Calculated properties

According to DFT (r2SCAN), F1 H2 O2 Rb1 in P-421m has a root-mean-square displacement of Rb along one axis at 0 K of 0.056 Å, a root-mean-square displacement of O along one axis at 0 K of 0.083 Å, a root-mean-square displacement of H along one axis at 0 K of 0.128 Å and a root-mean-square displacement of F along one axis at 0 K of 0.080 Å.

At the DFT (r2SCAN) level, scheelite LiYF4 shows a root-mean-square displacement of Li along one axis at 0 K of 0.083 Å, a root-mean-square displacement of Y along one axis at 0 K of 0.036 Å and a root-mean-square displacement of F along one axis at 0 K of 0.062 Å.

At the DFT (r2SCAN) level, Co1 P3 Si3 in P21 shows a root-mean-square displacement of Co along one axis at 0 K of 0.035 Å, a root-mean-square displacement of Si along one axis at 0 K of 0.046 Å and a root-mean-square displacement of P along one axis at 0 K of 0.044 Å.

At the DFT (r2SCAN) level, Ge1 N4 Sr4 in P21/c shows a root-mean-square displacement of Sr along one axis at 0 K of 0.041 Å, a root-mean-square displacement of Ge along one axis at 0 K of 0.036 Å and a root-mean-square displacement of N along one axis at 0 K of 0.061 Å.

At the DFT (r2SCAN) level, olivine-type Mg2SnS4 shows a root-mean-square displacement of Mg along one axis at 0 K of 0.062 Å, a root-mean-square displacement of Sn along one axis at 0 K of 0.038 Å and a root-mean-square displacement of S along one axis at 0 K of 0.053 Å.

According to r2SCAN+rVV10, Bi3 Ca5 F1 in I4/mcm has a root-mean-square displacement of Ca along one axis at 0 K of 0.057 Å, a root-mean-square displacement of Bi along one axis at 0 K of 0.036 Å and a root-mean-square displacement of F along one axis at 0 K of 0.064 Å.

According to DFT (r2SCAN), Ba1 O24 P6 Sn4 in R-3 has a root-mean-square displacement of Ba along one axis at 0 K of 0.042 Å, a root-mean-square displacement of Sn along one axis at 0 K of 0.031 Å, a root-mean-square displacement of P along one axis at 0 K of 0.039 Å and a root-mean-square displacement of O along one axis at 0 K of 0.060 Å.

According to r2SCAN+rVV10, I2 O1 Sr2 in Ibam has a root-mean-square displacement of Sr along one axis at 0 K of 0.047 Å, a root-mean-square displacement of O along one axis at 0 K of 0.062 Å and a root-mean-square displacement of I along one axis at 0 K of 0.048 Å.

According to r2SCAN+rVV10, As1 Ca1 Mg2 Sb1 in P3m1 has a root-mean-square displacement of Ca along one axis at 0 K of 0.055 Å, a root-mean-square displacement of Mg along one axis at 0 K of 0.059 Å, a root-mean-square displacement of Sb along one axis at 0 K of 0.039 Å and a root-mean-square displacement of As along one axis at 0 K of 0.043 Å.

At the DFT (r2SCAN) level, Ca1 Se2 in I4/mcm shows a root-mean-square displacement of Ca along one axis at 0 K of 0.054 Å and a root-mean-square displacement of Se along one axis at 0 K of 0.045 Å.

At the DFT (r2SCAN) level, Ca1 Ir1 O6 Sr3 in R-3c shows a root-mean-square displacement of Sr along one axis at 0 K of 0.039 Å, a root-mean-square displacement of Ca along one axis at 0 K of 0.044 Å, a root-mean-square displacement of Ir along one axis at 0 K of 0.026 Å and a root-mean-square displacement of O along one axis at 0 K of 0.057 Å.

According to DFT (r2SCAN), NaPO3 in P-1 has a root-mean-square displacement of Na along one axis at 0 K of 0.066 Å, a root-mean-square displacement of P along one axis at 0 K of 0.043 Å and a root-mean-square displacement of O along one axis at 0 K of 0.063 Å.

At the DFT (r2SCAN) level, Ba2 Cu2 S5 Zr1 in C2/m shows a root-mean-square displacement of Ba along one axis at 0 K of 0.041 Å, a root-mean-square displacement of Cu along one axis at 0 K of 0.051 Å, a root-mean-square displacement of Zr along one axis at 0 K of 0.041 Å and a root-mean-square displacement of S along one axis at 0 K of 0.051 Å.

At the r2SCAN+rVV10 level, Ba2 F2 Te1 in I4/mmm shows a root-mean-square displacement of Ba along one axis at 0 K of 0.039 Å, a root-mean-square displacement of Te along one axis at 0 K of 0.042 Å and a root-mean-square displacement of F along one axis at 0 K of 0.066 Å.

At the DFT (r2SCAN) level, Mg1 Ru2 Sc3 in P4/mmm shows a root-mean-square displacement of Sc along one axis at 0 K of 0.046 Å, a root-mean-square displacement of Mg along one axis at 0 K of 0.062 Å and a root-mean-square displacement of Ru along one axis at 0 K of 0.036 Å.

At the DFT (r2SCAN) level, Ca2 O4 Pt1 in Cmmm shows a root-mean-square displacement of Ca along one axis at 0 K of 0.047 Å, a root-mean-square displacement of Pt along one axis at 0 K of 0.026 Å and a root-mean-square displacement of O along one axis at 0 K of 0.053 Å.

At the DFT (r2SCAN) level, As3 Ga4 N1 in P-43m shows a root-mean-square displacement of Ga along one axis at 0 K of 0.042 Å, a root-mean-square displacement of As along one axis at 0 K of 0.039 Å and a root-mean-square displacement of N along one axis at 0 K of 0.055 Å.

According to DFT (r2SCAN), Cd1 Mg6 O8 Zn1 in P4/mmm has a root-mean-square displacement of Mg along one axis at 0 K of 0.050 Å, a root-mean-square displacement of Cd along one axis at 0 K of 0.032 Å, a root-mean-square displacement of Zn along one axis at 0 K of 0.040 Å and a root-mean-square displacement of O along one axis at 0 K of 0.054 Å.

At the DFT (r2SCAN) level, nickelphosphide (Ni3P) shows a root-mean-square displacement of Ni along one axis at 0 K of 0.042 Å and a root-mean-square displacement of P along one axis at 0 K of 0.044 Å.

According to DFT (r2SCAN), CaPtTeO6 in P312 has a root-mean-square displacement of Ca along one axis at 0 K of 0.047 Å, a root-mean-square displacement of Pt along one axis at 0 K of 0.026 Å, a root-mean-square displacement of Te along one axis at 0 K of 0.029 Å and a root-mean-square displacement of O along one axis at 0 K of 0.054 Å.

According to r2SCAN+rVV10, Br8 K6 Mg1 in Fm-3m has a root-mean-square displacement of K along one axis at 0 K of 0.067 Å, a root-mean-square displacement of Mg along one axis at 0 K of 0.066 Å and a root-mean-square displacement of Br along one axis at 0 K of 0.055 Å.

According to DFT (r2SCAN), B2 Nb2 Ru1 in P4/mnc has a root-mean-square displacement of Nb along one axis at 0 K of 0.031 Å, a root-mean-square displacement of Ru along one axis at 0 K of 0.031 Å and a root-mean-square displacement of B along one axis at 0 K of 0.056 Å.

At the DFT (r2SCAN) level, Gd1 O3 Sc1 in R-3 shows a root-mean-square displacement of Gd along one axis at 0 K of 0.032 Å, a root-mean-square displacement of Sc along one axis at 0 K of 0.040 Å and a root-mean-square displacement of O along one axis at 0 K of 0.056 Å.

According to DFT (r2SCAN), Ca2PtN2 in I4/mmm has a root-mean-square displacement of Ca along one axis at 0 K of 0.047 Å, a root-mean-square displacement of Pt along one axis at 0 K of 0.032 Å and a root-mean-square displacement of N along one axis at 0 K of 0.058 Å.

According to r2SCAN+rVV10, Zn(NO3)2·2H2O in P21/c has a root-mean-square displacement of Zn along one axis at 0 K of 0.048 Å, a root-mean-square displacement of N along one axis at 0 K of 0.056 Å, a root-mean-square displacement of H along one axis at 0 K of 0.150 Å and a root-mean-square displacement of O along one axis at 0 K of 0.069 Å.

According to r2SCAN+rVV10, Be1 Ge1 Sb2 in I-42d has a root-mean-square displacement of Be along one axis at 0 K of 0.069 Å, a root-mean-square displacement of Ge along one axis at 0 K of 0.041 Å and a root-mean-square displacement of Sb along one axis at 0 K of 0.038 Å.

According to DFT (r2SCAN), Ga5 Ni1 in I4/mcm has a root-mean-square displacement of Ni along one axis at 0 K of 0.044 Å and a root-mean-square displacement of Ga along one axis at 0 K of 0.047 Å.

At the r2SCAN+rVV10 level, NaMn(SCN)3·3H2O in P-3 shows a root-mean-square displacement of S along one axis at 0 K of 0.065 Å.

At the DFT (r2SCAN) level, F5 H4 K1 in I41/a shows a root-mean-square displacement of K along one axis at 0 K of 0.068 Å, a root-mean-square displacement of H along one axis at 0 K of 0.139 Å and a root-mean-square displacement of F along one axis at 0 K of 0.089 Å.

According to r2SCAN+rVV10, CdZnSe2 in Pmn21 has a root-mean-square displacement of Cd along one axis at 0 K of 0.047 Å, a root-mean-square displacement of Zn along one axis at 0 K of 0.050 Å and a root-mean-square displacement of Se along one axis at 0 K of 0.044 Å.

At the r2SCAN+U level, Ag1 Cr1 O2 in P2/c shows a root-mean-square displacement of Ag along one axis at 0 K of 0.039 Å, a root-mean-square displacement of Cr along one axis at 0 K of 0.036 Å and a root-mean-square displacement of O along one axis at 0 K of 0.050 Å.

According to DFT (r2SCAN), F3 Pd1 Rb1 in Pm-3m has a root-mean-square displacement of Rb along one axis at 0 K of 0.052 Å, a root-mean-square displacement of Pd along one axis at 0 K of 0.034 Å and a root-mean-square displacement of F along one axis at 0 K of 0.072 Å.